- trigonal Ag2GaAl2C (space group P-3): r²SCAN net magnetization 0.00 μ_B/atom